DFT results

[GGA-PBEsol] AlAu2Ti, (110)-oriented slab, t ≈ 9 Å, outermost Al atoms replaced with Ga: density of states within about 0.2 eV of the Fermi level = 0.674 states/eV per atom, spin polarisation near the Fermi level = 19.65 %, largest spin moment on one atom = 0.749 μB